Q: What does HSE06 give for Sr4ZrN4 (P-1, #2)?
A: The ε∞ is 5.26, the n is 2.29, the birefringence is 0.065, the normal-incidence reflectivity from ε∞ is 0.154 and the αe is 24.9 Å³ per formula unit.